{"compound": "Zr5SnGe2", "space_group": "No. 69", "system": "Al_Ge, 1 in every 8 substituted", "method": "OFR2", "electronic density of states near the Fermi level (within about 0.4 eV) [states/eV per atom]": 0.975}
{"compound": "MgCu4In", "space_group": "No. 216", "system": "Al_In, 1 in every 4 substituted", "method": "r²SCAN+rVV10", "ΔE_sub [eV]": 0.0}
{"compound": "Tl2TaNbO2Br8", "space_group": "No. 1", "method": "MACE-MPA-0 (machine-learned potential)", "remark": "doubtful: it includes the strain energy of another functional's geometry", "ΔH_f [eV/atom]": -1.4}
{"compound": "V2Sn2S3Se5", "space_group": "Cm", "system": "sheet, 2 layers", "method": "HSE12s", "magnetic moment per atom [μ_B/atom]": 0.2}
{"compound": "Sr3PtGa3Ge2", "space_group": "No. 189", "system": "(10-10)-oriented surface, 12.4 Å thick film", "method": "hybrid DFT (HSE06)", "electronic density of states near the Fermi level (within about 0.2 eV) [states/eV per atom]": 0.406}
{"compound": "Cs2SnBr3ClI2", "space_group": "No. 42", "method": "SCAN+rVV10", "calculated bandgap [eV]": 1.4}
{"compound": "CrAs2", "space_group": "No. 34", "system": "S_As, 1 in every 24 substituted", "method": "PET-OMat-S (machine-learned potential)", "ΔE_sub [eV]": -0.5}
{"compound": "NaZnSO4F", "space_group": "No. 15", "system": "neutral v_S, pure-element reservoirs, 32-atom supercell", "method": "hybrid DFT (HSE06)", "remark": "doubtful: it includes the strain energy of another functional's geometry", "defect formation energy [eV]": 15.1}
{"compound": "AuAlS2", "space_group": "No. 13", "system": "(110)-oriented surface, 12.6 Å thick film", "method": "DFT (r2SCAN)", "E_vac − E_VBM [eV]": 6.2}
{"compound": "Ta3NbIr8", "space_group": "No. 1", "method": "PET-OMat-S (machine-learned potential)", "volume [Å³ per atom]": 16}
{"compound": "ZrPdAg", "space_group": "No. 194", "system": "neutral Pd_Zr, cell size N_atoms = 36", "method": "hybrid DFT (HSE06)", "electronic density of states near the Fermi level (within about 0.4 eV) [states/eV per atom]": 0.566}
{"compound": "Ir5Rh", "space_group": "No. 38", "system": "Pd_Rh, 1 in every 6 substituted", "method": "DFT (LDA)", "electronic density of states near the Fermi level (within about 0.4 eV) [states/eV per atom]": 1.271}
{"compound": "MgPt6Pd", "space_group": "No. 225", "system": "Al_Mg, 1 in every 4 substituted", "method": "DFT (r2SCAN)", "electronic density of states near the Fermi level (within about 0.4 eV) [states/eV per atom]": 0.938}
{"compound": "Cd2Zn3SSe4", "space_group": "C2", "system": "Mg substituting for Zn (next to 1 S and 3 Se), 1 in 9", "method": "DFT (r2SCAN)", "calculated largest E_g near the Fermi energy [eV]": 1.642, "calculated E_LUMO − E_HOMO [eV]": 1.642}
{"compound": "MgHf2Pd9", "space_group": "No. 123", "method": "SCAN+rVV10", "electronic density of states near the Fermi level (within about 0.4 eV) [states/eV per atom]": 0.530}
{"compound": "Heusler Co2MnGa", "space_group": "Fm-3m", "system": "Cd substituting for Mn, 1 in 8", "method": "DFT-PBEsol", "electronic density of states near the Fermi level (within about 0.4 eV) [states/eV per atom]": 0.780, "spin polarisation in the vicinity of the Fermi level [%]": 43.05, "largest atomic spin magnetic moment [μ_B]": 2.748}
{"compound": "rock-salt ScN", "system": "vanadium-for-Sc substitution, 1 in every 16 substituted", "method": "DFT (r2SCAN)", "electronic density of states near the Fermi level (within about 0.4 eV) [states/eV per atom]": 0.135, "spin polarisation in the vicinity of the Fermi level [%]": 73.12, "net magnetic moment of the simulation cell (spin only) [μ_B]": 1.841, "largest atomic spin magnetic moment [μ_B]": 1.460}
{"compound": "CaHfO3", "space_group": "R-3", "system": "(10-11) surface, 9.1 Å film", "method": "HSEsol", "EA [eV]": 1.3}
{"compound": "LaRhSi", "space_group": "P213", "system": "(001) surface, 12.7 Å film", "method": "rMS-RPBEl", "remark": "doubtful: it includes the strain energy of another functional's geometry", "surface energy σ [J m⁻²]": 1.3}
{"compound": "BaPdO3", "space_group": "No. 186", "system": "(11-20)-oriented surface, 5.7 Å thick film", "method": "HISS", "EA [eV]": 2.5}
{"compound": "TaSi7C8", "space_group": "R3m", "system": "N substituting for C (site 7 of 8), 3.12% N", "method": "DFT-PBEsol", "electronic density of states near the Fermi level (within about 0.4 eV) [states/eV per atom]": 0.135}
{"compound": "In2Al2AsSb3", "space_group": "No. 6", "system": "neutral v_In (next to 4 Sb), cell size N_atoms = 32", "method": "r²SCAN+rVV10", "net magnetic moment of the simulation cell (spin only) [μ_B]": 1, "largest atomic spin magnetic moment [μ_B]": 0.188}
{"compound": "Hf3TiO8", "space_group": "No. 215", "system": "F_O (3-fold site), 1 in every 16 substituted", "method": "DFT (r2SCAN)", "lattice parameter a [angstrom]": 5.039, "⟨d_NN⟩ (dopant site, 3-fold coordination) [angstrom]": 2.161, "relative variation of the volume per atom [%]": 0.578}
{"compound": "W2IrRh", "space_group": "P4/mmm", "system": "(110) surface, 7.7 Å film", "method": "hybrid DFT (HSE06)", "remark": "doubtful: it includes the strain energy of another functional's geometry", "surface energy σ [J m⁻²]": 3.7}